Simulation summary

intermetallic Zr2TcIn (space group Fm-3m, No. 225) by r2SCAN+rVV10 → atomic volume 19.6 A^3/atom